DFT results

At the r²SCAN+rVV10 level, V_O point defect at the 180° DW on (010) in o-Hf0.5Zr0.5O2 (Pca2_1) (tetragonal distortion in antiphase across a Pbca-like boundary, polar layers not offset, cation planes alternating along the c axis, net charge +1, defect at nonpolar parent coordinates (0.25, 0.75, 0.25), O site of coordination number 3, 53 Å² of boundary per defect, boundary motion with O traversing the cation plane) (remark: not checked against measurements; uncorrected for its images' field, which can attract the wall) shows a migration barrier for the domain-wall step through the defect, easier direction of 0.739 eV, an energy barrier for the domain wall to step through the defect in the harder direction of 0.844 eV, a ΔE_barrier for the DW to pass the defect, overall, easier direction of 0.886 eV and a highest overall energy barrier for domain-wall motion past the defect in the harder direction of 0.887 eV.
At the r²SCAN+rVV10 level, N in place of O at the 180° domain wall on (100) in polar orthorhombic (Pca21) ZrO2 (with the tetragonal pattern reversed and the polar layers in register, charge -1, defect at (0.25, 0.25, 0.25) of the non-polar parent's cell, 4-fold O site, one defect per 51 Å² of wall, wall moving with oxygen crossing the cation plane) (remark: not checked against measurements; uncorrected for its images' field, which can attract the wall) shows a migration barrier for the domain-wall step through the defect, easier direction of 0.039 eV, an energy barrier for the domain wall to step through the defect in the harder direction of 0.174 eV, a ΔE_barrier for the DW to pass the defect, overall, easier direction of 0.236 eV and a highest overall energy barrier for domain-wall motion past the defect in the harder direction of 0.239 eV.
At the HSE06 on r²SCAN+rVV10 geometries level, Sn substituting for Al at the 180° domain wall on (11-20) in wurtzite AlN (armchair 180° wall, charge state +1, A = 107 Å² per defect, wall moved as a whole and held flat) (remark: not checked against measurements; uncorrected for its images' field, which can attract the wall) shows a migration barrier for the domain-wall step through the defect, easier direction of 1.905 eV, an energy barrier for the domain wall to step through the defect in the harder direction of 1.905 eV, a ΔE_barrier for the DW to pass the defect, overall, easier direction of 2.130 eV and a highest overall energy barrier for domain-wall motion past the defect in the harder direction of 2.130 eV.
At the HSE06 on r²SCAN+rVV10 geometries level, Y in place of Hf paired with a vacancy of O at the 180° domain wall on (010) in polar orthorhombic (Pca21) HfO2 (with the tetragonal pattern reversed and the polar layers in register, which is locally Pbca, charge +1, defect at (0, 0, 0) and (0.25, -0.25, 0.25) of the non-polar parent's cell, 3-fold O site, one defect per 53 Å² of wall, wall moving with oxygen crossing the cation plane) (remark: not checked against measurements; uncorrected for its images' field, which can attract the wall) shows a migration barrier for the domain-wall step through the defect, easier direction of 1.071 eV, an energy barrier for the domain wall to step through the defect in the harder direction of 1.149 eV, a ΔE_barrier for the DW to pass the defect, overall, easier direction of 1.126 eV and a highest overall energy barrier for domain-wall motion past the defect in the harder direction of 1.149 eV.
At the r²SCAN on r²SCAN+rVV10 geometries level, substitutional Hf_Zr defect at the (010) 180° domain wall of Pca2_1 ZrO2 (defect at (0, 0, 0) of the nonpolar prototype cell, charge state 0, one per 54 Å² of a wall that preserves the tetragonal pattern and polar-layer registry and moves with each O staying in its cation tetrahedron) (remark: not checked against measurements) shows a migration barrier for the domain-wall step through the defect, easier direction of 0.049 eV, an energy barrier for the domain wall to step through the defect in the harder direction of 0.088 eV, a ΔE_barrier for the DW to pass the defect, overall, easier direction of 0.104 eV, a highest overall energy barrier for domain-wall motion past the defect in the harder direction of 0.104 eV and a clean-wall barrier for an equal wall area of 0.056 eV.
According to HSE06 on r²SCAN+rVV10 geometries, Si in place of Zn at the 180° domain wall on (21-30) in wurtzite ZnO (an IDB* with a kink every 2½ cells, whose step moves those kinks, charge +2, one defect per 89 Å² of wall) (remark: not checked against measurements; uncorrected for its images' field, which can attract the wall) has a migration barrier for the domain-wall step through the defect, easier direction of 0.930 eV, an energy barrier for the domain wall to step through the defect in the harder direction of 0.939 eV, a ΔE_barrier for the DW to pass the defect, overall, easier direction of 0.930 eV and a highest overall energy barrier for domain-wall motion past the defect in the harder direction of 1.048 eV.
According to r²SCAN+rVV10, O-bonded Hi⁺ at the (10-10) 180° domain wall in w-ZnO (zigzag inversion domain boundary (IDB*), charge state q = +1, one defect per 101 Å² of wall, planar wall motion) (remark: not checked against measurements; the defect partly reverses its neighbours; uncorrected for its images' field, which can attract the wall) has a migration barrier for the domain-wall step through the defect, easier direction of 0.925 eV, an energy barrier for the domain wall to step through the defect in the harder direction of 1.397 eV, a ΔE_barrier for the DW to pass the defect, overall, easier direction of 1.924 eV and a highest overall energy barrier for domain-wall motion past the defect in the harder direction of 1.926 eV.
According to PBEsol on r²SCAN+rVV10 geometries, substitutional Sr_Zr defect at the (010) 180° domain wall of Pca2_1 ZrO2 (defect at (0, 0, 0) of the nonpolar prototype cell, charge state -2, one per 54 Å² of a wall that preserves the tetragonal pattern and polar-layer registry and moves with each O staying in its cation tetrahedron) (remark: not checked against measurements; the periodic cell distorts the wall's potential step; the wall slides freely from some places; uncorrected for its images' field, which can attract the wall) has a migration barrier for the domain-wall step through the defect, easier direction of 0.116 eV, an energy barrier for the domain wall to step through the defect in the harder direction of 0.139 eV, a ΔE_barrier for the DW to pass the defect, overall, easier direction of 0.304 eV and a highest overall energy barrier for domain-wall motion past the defect in the harder direction of 0.348 eV.
At the PBEsol on r²SCAN+rVV10 geometries level, In_Li at the 180° (11-20) DW in R3c-LiNbO3 (Y wall, defect charge +2 e, site (0.25, 0.25, 0.25) of the paraelectric rhombohedral parent cell, A_wall = 82 Å² per defect) (remark: not checked against measurements; uncorrected for its images' field, which can attract the wall) shows a migration barrier for the domain-wall step through the defect, easier direction of 0.349 eV, an energy barrier for the domain wall to step through the defect in the harder direction of 0.358 eV, a ΔE_barrier for the DW to pass the defect, overall, easier direction of 0.463 eV and a highest overall energy barrier for domain-wall motion past the defect in the harder direction of 0.470 eV.
At the PBEsol on r²SCAN+rVV10 geometries level, C substituting for N at the 180° domain wall on (10-10) in wurtzite AlN (IDB*-type zigzag wall, -2% biaxial c-plane strain, defect charge -1, wall area per defect 92 Å², migration under a flat-wall constraint) (remark: not checked against measurements; uncorrected for its images' field, which can attract the wall) shows a migration barrier for the domain-wall step through the defect, easier direction of 3.342 eV, an energy barrier for the domain wall to step through the defect in the harder direction of 3.495 eV, a ΔE_barrier for the DW to pass the defect, overall, easier direction of 3.627 eV and a highest overall energy barrier for domain-wall motion past the defect in the harder direction of 3.645 eV.
At the r²SCAN+rVV10 level, a proton bound to N at the 180° domain wall on (10-10) in wurtzite AlN (the zigzag inversion boundary IDB*, charge +1, one defect per 185 Å² of wall, wall moving held flat) (remark: not checked against measurements; the path didn't fully converge; uncorrected for its images' field, which can attract the wall) shows a migration barrier for the domain-wall step through the defect, easier direction of 5.055 eV, an energy barrier for the domain wall to step through the defect in the harder direction of 5.798 eV, a ΔE_barrier for the DW to pass the defect, overall, easier direction of 6.593 eV and a highest overall energy barrier for domain-wall motion past the defect in the harder direction of 6.693 eV.
At the LDA on r²SCAN+rVV10 geometries level, S substituting for N at the 180° domain wall on (11-20) in wurtzite AlN (armchair 180° wall, charge state +1, A = 107 Å² per defect, wall moved as a whole and held flat) (remark: not checked against measurements; uncorrected for its images' field, which can attract the wall) shows a migration barrier for the domain-wall step through the defect, easier direction of 1.900 eV, an energy barrier for the domain wall to step through the defect in the harder direction of 1.900 eV, a ΔE_barrier for the DW to pass the defect, overall, easier direction of 2.209 eV and a highest overall energy barrier for domain-wall motion past the defect in the harder direction of 2.209 eV.
According to r²SCAN on r²SCAN+rVV10 geometries, Mg substituting for Al at the 180° domain wall on (21-30) in wurtzite AlN (IDB* with kinks every 2½ cells, wall stepping by motion of these kinks, +4% biaxial strain perpendicular to the polar axis, charge state -1, one defect per 83 Å² of wall area) (remark: not checked against measurements; uncorrected for its images' field, which can attract the wall) has a migration barrier for the domain-wall step through the defect, easier direction of 0.555 eV, an energy barrier for the domain wall to step through the defect in the harder direction of 0.559 eV, a ΔE_barrier for the DW to pass the defect, overall, easier direction of 0.796 eV and a highest overall energy barrier for domain-wall motion past the defect in the harder direction of 0.852 eV.
According to LDA on r²SCAN+rVV10 geometries, W in place of Nb at the 180° domain wall on (11-20) in R3c LiNbO3 (the Y wall, charge +1, defect at (0.5, 0.5, 0.5) of the non-polar parent's rhombohedral cell, one defect per 82 Å² of wall) (remark: not checked against measurements; uncorrected for its images' field, which can attract the wall) has a migration barrier for the domain-wall step through the defect, easier direction of 0.111 eV, an energy barrier for the domain wall to step through the defect in the harder direction of 0.113 eV, a ΔE_barrier for the DW to pass the defect, overall, easier direction of 0.222 eV and a highest overall energy barrier for domain-wall motion past the defect in the harder direction of 0.225 eV.
According to r²SCAN+rVV10, substitutional W_Hf defect at the (010) 180° domain wall of Pca2_1 Hf0.5Zr0.5O2 (sign change of the tetragonal order parameter at a locally Pbca wall, polar sheets in register, layer-by-layer cation order along c, charge +2 defect at (x, y, z) = (0, 0, 0) of the nonpolar parent cell, one every 53 Å² of wall, O crosses the metal plane during wall migration) (remark: not checked against measurements; uncorrected for its images' field, which can attract the wall) has a migration barrier for the domain-wall step through the defect, easier direction of 0.894 eV, an energy barrier for the domain wall to step through the defect in the harder direction of 0.919 eV, a ΔE_barrier for the DW to pass the defect, overall, easier direction of 1.035 eV and a highest overall energy barrier for domain-wall motion past the defect in the harder direction of 1.035 eV.
According to r²SCAN+rVV10, Ta in place of Ti at the 180° domain wall on (100) in tetragonal PbTiO3 (with a and b clamped to SrTiO3, charge +1, defect at (0.5, 0.5, 0.5) of the non-polar parent's cell, one defect per 65 Å² of wall, wall moving held flat) (remark: not checked against measurements; uncorrected for its images' field, which can attract the wall) has a migration barrier for the domain-wall step through the defect, easier direction of 0.272 eV, an energy barrier for the domain wall to step through the defect in the harder direction of 0.274 eV, a ΔE_barrier for the DW to pass the defect, overall, easier direction of 0.361 eV and a highest overall energy barrier for domain-wall motion past the defect in the harder direction of 0.361 eV.